DFT results

Crystal  System  Functional  Remark  Result
hydrogen interstitial close to the amorphous Al₂O₃/amorphous InGa₃Zn₂O₈ interface  site in a-InGa₃Zn₂O₈ at 5.5 Å from interface no. 2, bound to 1 O in the +1 state and to 2 Ga in the -1 state  HISS  one site in one model; a metastable level in HSE06; the same calculation in HSE06 missed its lab check  transition level above valence band of amorphous InGa3Zn2O8 (0/-1) 2.16 eV
N_O with added H near the a-HfO₂/a-InGa₃Zn₂O₈ interface  in the amorphous InGa₃Zn₂O₈, 6.4 Å away from interface 1  HISS  one site in one model; the passivant doesn't stay bonded at the defect; includes a wider rearrangement of the stack; its depth differs with its charge; the same calculation in HSE06 missed its lab check  transition level above valence band of amorphous InGa3Zn2O8 (+2/0) 1.78 eV